Computed values

Formula & Functional & Remark & Result \\
\hline
non-crystalline aluminum zirconium titanium oxide (Al$_{0.61}$Zr$_{0.25}$Ti$_{0.14}$O$_{1.695}$) & r²SCAN+rVV10 & a learned potential made the glass & ε$_{∞}$ 3.71; static dielectric constant ε$_{0}$ 14.2 \\
non-crystalline Se-Ge-Sb (20 at.% Ge and 14 at.% Sb, balance Se) & r²SCAN+rVV10 & a learned potential made the glass; this method failed its lab check; its conductivities tend to be low & Allen–Feldman (AF) thermal conductivity at T = 300 K 0.142 W/m·K; coefficient of thermal diffusivity at 300 K 0.111 mm²/s \\